Simulation summary

Formula & Case & Theory & Remark & Result \\
\hline
amorphous Si3N4 with 4.3 NH2 and 4.3 NH per nm², carrying the product of N-H* + Ru(cymene)(chd) → N-Ru(cymene)(chd·H)* & reaction Ru(cymene)(chd·H)* + H2 → Ru(chd·H)(H2)* + cymene (with the co-reactant's H-H bond parted), 1.16 nm² cell & HSE06-D3(BJ)//r²SCAN+rVV10 & not checked against measurements; a lower path may exist; crowded by its periodic images; its edge-sharing tetrahedra may be unusually reactive; one patch of a glass that a learned potential made; the reference surface relaxed to a lower form; the saddle covers only part of the step; the slab has a lower form; the surface rearranged as it relaxed & activation barrier relative to the adsorbed state 0.89 eV; ΔE‡ relative to the separated reactants 0.75 eV \\
OH-terminated a-MoO$_3$ (4.1 OH/nm²) as a model for molybdenum native oxide & reaction O-H* + Ru(PhEt)(Et-chd) → O-Ru(PhEt)(Et-chd·H)* (Ru(PhEt)(Et-chd) = (1-ethyl-1,4-cyclohexadiene)(ethylbenzene)ruthenium), 1.46 nm² cell & rev-vdW-DF2//r²SCAN+rVV10 & r2SCAN+rVV10 missed its lab check on barriers; a lower path may exist; from a constrained structure, not a true saddle; one patch of a glass that a learned potential made & activation barrier relative to the adsorbed state 1.74 eV; ΔE‡ relative to the separated reactants -0.11 eV \\
HfO$_2$($\bar{1}$11) (monoclinic, chlorinated, terminal Cl 2.3/nm², bridging Cl 6.9/nm²) & reaction Cl* + aniline → NHPh* + HCl, 1.31 nm² cell & ωB97M-V//r²SCAN+rVV10 & r2SCAN+rVV10 missed its lab check on barriers; a lower path may exist; includes the strain of a crowded layer; the saddle may be that of another motion & activation barrier relative to the adsorbed state 1.54 eV; ΔE‡ relative to the separated reactants 0.81 eV \\
bare (111) face of iridium & reaction SiC5H14N* → SiC4H12N* + CH* + H* at a full inhibitor layer of (dimethylamino)trimethylsilane (bound by SiMe3(NMe2) → SiC5H14N* + ½ H2; 1.9 per nm²), 1.59 nm² cell & optB88-vdW//r²SCAN+rVV10 & r2SCAN+rVV10 missed its lab check on layers' densities and losses & energy barrier to reaction 0.57 eV \\